Computed values

Q: What does r2SCAN+U give for NaLiNi₂F₆ (space group R3)?
A: The electron mass (in the ab plane) is 8.3 m_e and the electron mass (along c) is 5.1 m_e.

Task: estimate the r2SCAN+rVV10 result for CsAgYCl₅ (space group C2/c).
Answer: electron mass (at 10° from [101]) 0.49 m_e, electron mass (along b) 0.71 m_e and electron mass (at 19° from [10−1]) 1.1 m_e

Q: What does r2SCAN+rVV10 give for C₆H₄O₄N₂·2H₂O (space group P1̄)?
A: The electron mass (at 3° from [101]) is 0.72 m_e, the electron mass (at 5° from [10−1]) is 6.1 m_e and the electron mass (at 3° from the normal to the ac plane) is 15 m_e.

Q: What does DFT (r2SCAN) give for Li3CeU2Se6 (space group C2/m)?
A: The electron mass (along a) is 0.32 m_e, the electron mass (along b) is 0.32 m_e and the electron mass (normal to the ab plane) is 0.73 m_e.

Q: What does DFT (r2SCAN) give for Cu₂InAlS₄ (space group I4̄2m)?
A: The electron mass (in the ab plane) is 0.21 m_e and the electron mass (along c) is 0.26 m_e.

Q: What does r2SCAN+rVV10 give for C₅H₁₀ClNO (space group P2₁2₁2₁)?
A: The electron mass (along a) is 3.8 m_e, the electron mass (along b) is 4.5 m_e and the electron mass (along c) is 6.5 m_e.

Q: What does r2SCAN+rVV10 give for BaEu₂I₆ (space group P3̄1m)?
A: The electron mass (in the ab plane) is 0.59 m_e and the electron mass (along c) is 1.0 m_e.

Q: What does r2SCAN+U+rVV10 give for MnAl₂I₄Br₄ (space group C2/m)?
A: The electron mass (along a) is 0.93 m_e, the electron mass (along b) is 1.3 m_e and the electron mass (normal to the ab plane) is 1.6 m_e.